Computed values

Q: What does r2SCAN + spin-orbit coupling give for HfTiFe4 [P-3m1]?
A: The MAE/V is 0.099 MJ/m³, the magnetocrystalline anisotropy energy is 0.013 meV per magnetic atom, the magnetocrystalline anisotropy field μ₀H_A is 0.25 T, the κ (magnetic hardness) is 0.36 and the theoretical limit of the magnetic energy product (BH)_max is 148 kJ/m³.

Task: estimate the r²SCAN result for Ni2Eu2Br [P-6m2].
Answer: maximum ρλ over the transport axes 283 ×10⁻¹⁶ Ω m² and degree of spin polarization of the current -57 %